Computed values

We ran r²SCAN on an O vacancy with added NH near the interface of SiO2 on the polar faces of 4H-SiC (d = 0.9 Å into a-SiO₂ from interface 1, 4H-SiC(0001) Si face / a-SiO₂) (remark: one site in one model; shallow levels aren't counted) and found that its q (stable for all EF in the 4H-SiC gap) is 0.00 e.